amorphous InGaZnO_x (In/Ga/Zn molar ratio 2/1/1), Ga atom (bonded to 4 O; 2.45 Å from the defect) at interstitial H (charge +1; as a hydroxyl; nearest metals Ga at 2.4 Å, Ga at 2.6 Å, Ga at 2.8 Å, In at 3.1 Å and Zn at 3.1 Å) | HSE06 on r²SCAN geometries (remark: such values missed their lab check; a learned potential made the glass) | ⁷¹Ga quadrupolar coupling constant C_Q -25.8 MHz
boron substituted on a Si site at the CSL interface between C54-type TiSi2(001) and N-terminated wurtzite AlN(000-1), substituting for Si 3.2 Å from the interface plane, 1 solute per 0.79 nm², 4:9 surface-cell match, 0.1° rotation, AlN strained 2.5% and 1.9%, a < b < c setting | r2SCAN (remark: not checked against measurements; an idealized interface, with no sites tried inside the AlN; a lower, rearranged form isn't counted) | segregation energy E_seg (zero: solute substituting in bulk TiSi2, negative: bound) -0.96 eV
Nb4N3 (space group I4/mmm), Zn on N's site, the lowest of the inequivalent sites, rich limits set by the pure elements or spontaneous vacancies, ignoring other compounds | PBEsol on r²SCAN geometries (remark: not checked against measurements) | solution energy of Zn under Nb-rich conditions, relative to bulk Zn 3.82 eV | solution energy of Zn under N-rich conditions, relative to bulk Zn 6.53 eV
monoclinic zirconia (space group #14), C_O–Nb_Zr complex, most stable configuration of each charge state | r2SCAN (remark: not checked against measurements) | (2-/-) thermodynamic transition level above the valence band edge 4.13 eV | pressure coefficient of ε(-1/-2) − E_V 26 meV/GPa | d[E_C − ε(-1/-2)]/dP -25 meV/GPa
Al-doped GaN (P63mc, 2.78% of Ga sites substituted, 1.2×10²¹ cm⁻³), periodic dopants in charge state q = 0, undoped lattice parameters from r2SCAN, w/o SOC | TASK on r²SCAN geometries (remark: not checked against measurements) | VBM shift upon doping, with host-core alignment -0.021 eV | Bloch spectral weight of the VB edge 99 % | percentage contribution of aluminum to the valence band maximum (VBM) 0.2 % | doping-induced conduction band edge shift (aligned at the host cores) 0.030 eV | remaining spectral weight at the bottom of the conduction band 100 % | Al contribution to the conduction band minimum 0.4 %
gaseous HfCl3(hmds), name: (bis(trimethylsilyl)amido)trichlorohafnium | binary-encounter-Bethe (BEB) theory on G0W0 levels//ωB97X-D3(BJ) (remark: not checked against measurements) | total electron-impact ionization cross section at 70 eV 41.9 Å² | total electron-impact ionization cross section at 100 eV 40.2 Å² | total electron-impact ionization cross section at 200 eV 31.1 Å² | total electron-impact ionization cross section at 500 eV 17.9 Å² | total electron-impact ionization cross section at 1000 eV 10.7 Å²
amorphous Si3N4 with 4.3 NH2/nm² and 4.3 NH/nm², gain peak (mostly the antisymmetric N-C stretch of CH3 bonded to N) in the infrared difference spectrum (after less before, reacting groups only, field normal to the surface, 20 cm-1 line width) of the step N-H* + Hf(NMe2)4 → N-Hf(NMe2)3* + HNMe2, simulation cell of 1.2 nm² | r²SCAN+rVV10 (remark: such values missed their lab check in r2SCAN+rVV10; one small patch, and a learned potential made the glass; the product may have lower forms) | vibrational frequency in the harmonic approximation 1166 cm-1
rhodium aluminide (space group #221), under uniaxial tension along [100], all other stress components relaxed | RPBE (remark: the same calculation in r2SCAN missed its lab check; in r2SCAN an instability sets in before the peak) | ideal tensile strength σ_ideal at the first Cauchy stress maximum 38.3 GPa
InAl3P4 (space group P-43m), Bi on In's site, an ordered alloy | HSE06 | emission FWHM at room temperature for hole capture in charge state 0 0.24 eV
a-In-Zn-O (cation ratio In:Zn = 1:2), Zn atom (bonded to 4 O; 3.76 Å from the defect) at an O vacancy (charge +2; the missing O was bonded to 1 In and 3 Zn; nearest metals Zn at 1.9 Å, Zn at 2.3 Å, In at 2.3 Å, Zn at 2.6 Å and Zn at 2.9 Å) | LAK on r²SCAN geometries (remark: such values missed their lab check; a learned potential made the glass) | zinc-67 quadrupolar coupling C_Q 10.4 MHz
H at an interstitial site in amorphous In-Sn-Zn oxide (In:Sn:Zn = 3:1:2 at. ratio), in charge state -1, bonded as H–O(In)3 with O–In distances 2.16, 2.17, 2.28 Å, next O 1.29 Å from H | r2SCAN (remark: a learned potential made the glass; this method's wavenumbers just missed their lab check) | harmonic wavenumber of the O–H stretching mode 1976 cm-1 | oxygen–hydrogen bond length 1.059 Å | Q_B(H) 0.63 e
titanium monosilicide (space group #62), Br trapped at a vacancy of Ti, 4 Si and 4 Ti around the Br atom, Si of the host moved out of lattice position | r2SCAN (remark: not checked against measurements; the lowest interstitial has a host atom off its site, which may take a high barrier to reach; in the undisturbed crystal it would dissolve less, bind to vacancies more strongly and perhaps move faster; the small cell strains the interstitial, raising its energy) | binding energy of interstitial bromine to the vacancy excluding ZPE (positive for attraction) 4.67 eV | interstitial Br–vacancy binding energy including zero-point energy (positive = attractive) 4.67 eV